Within r2SCAN, a (1 1 0)-oriented surface of Hf-Co compound Hf2Co in #140 is found to have a surface energy γ of 2.15 J/m2.
The (10-14) surface of Ni4V2O9 in P-3c1 was studied in r2SCAN+U (remark: may be polar), where its surface energy γ equals 1.19 J/m2.